compound; space group; system; functional; remark; result
Bi2Sb4Te9; P3m1; neutral vacancy on the Sb sublattice (site 4 of 4), 45-atom host supercell; HSE06+D3(BJ); -; theoretical energy gap between occupied and unoccupied states 0.000 eV
Ba3Sn5; Cmcm; -; PBEsol; -; theoretical energy gap between occupied and unoccupied states 0.000 eV
In6NP5; Pmm2; neutral N self-interstitial, 24-atom host supercell; r2SCAN; -; theoretical energy gap between occupied and unoccupied states 0.000 eV
HfPtSi; Pnma; Sc substituting for Hf, site fraction 1/8; HSE06; -; theoretical energy gap between occupied and unoccupied states 0.000 eV
GeSi3; Cmcm; C substituting for Ge, under +2.4% of biaxial strain in the (010) plane, 1 in 8; GFN1-xTB (tight binding); -; theoretical energy gap between occupied and unoccupied states 0.081 eV
Se6Sn2Zr; P-3m1; neutral Se self-interstitial, 36-atom host supercell; r²SCAN+D3(BJ); -; theoretical energy gap between occupied and unoccupied states 0.122 eV
PtSe4V; -; P substituting for Se (site 3 of 4) in a sheet, dopant: P, 12.5%; PBEsol; doubtful: the moment doesn't fit the electron count, so bands are partly filled on this k-mesh; theoretical energy gap between occupied and unoccupied states 0.000 eV
ordered ZrSn0.5Si0.5Te; P-4m2; neutral vacancy on the Sn sublattice, 24-atom host supercell; HSE06; -; theoretical energy gap between occupied and unoccupied states 0.000 eV
CaTl2O4; Cmcm; -; PBEsol; -; theoretical energy gap between occupied and unoccupied states 0.072 eV
Co2S25; P1; mid pair; DD-PBE0; -; theoretical energy gap between occupied and unoccupied states 0.965 eV
BaBiHMg; P3m1; neutral vacancy on the Bi sublattice, 32-atom host supercell; PBEsol; -; theoretical energy gap between occupied and unoccupied states 0.000 eV
AgCNO; Cmcm; Si substituting for O, site fraction 1/8; DD-RSH-CAM; -; "theoretical energy gap between occupied and unoccupied states 1.848 eV; total magnetization of the cell 2 Bohr magnetons; largest on-site spin moment 0.399 Bohr magnetons"
Ga6PSb5; P3m1; -; HSE06; -; theoretical energy gap between occupied and unoccupied states 0.079 eV
O3PdRa; P63mc; Co substituting for Pd, site fraction 1/6; PBEsol; -; theoretical energy gap between occupied and unoccupied states 0.000 eV
α-quartz SiO2; P3221; Re substituting for Si, 1 in 9; LDA; -; theoretical energy gap between occupied and unoccupied states 0.618 eV
Cs2IrO6Pd; P-3m1; neutral vacancy on the Cs sublattice, 30-atom host supercell; HSE06; "not the ground state; doubtful: the run may have ended in a false, metastable or unconverged electronic or spin state"; theoretical energy gap between occupied and unoccupied states 0.000 eV